Simulation summary

Au3NiLa2Ge4 in P-4m2 was studied in r²SCAN, where its free-carrier plasma energy without interband screening equals 4.26 eV, its minimum Drude plasma frequency over polarization directions equals 3.46 eV, its lowest volume plasmon energy E_p equals 13.29 eV, its Q_LSP (−ε′/ε″) at 633 nm equals 0.06, its solar absorptance of an opaque sample equals 42 % and its fraction of daylight transmitted by a 10-nm-thick film equals 27 %.
Within r²SCAN, Ti3Ni2Si3 in Cmcm is found to have an ε_1 at 633 nm of 2.8 and an absorptive part ε_2 of the complex permittivity for 633 nm light of 19.